Q: What does r2SCAN give for Ni replacing Si at the (131) twin boundary in C54-phase TiSi₂ (substituting for Si 1.4 Å from the boundary plane, one solute atom per 0.73 nm², with a the shortest axis and c the longest) (remark: not checked against measurements)?
A: The segregation energy E_seg (zero: solute substituting in bulk TiSi₂, negative: bound) is -0.72 eV.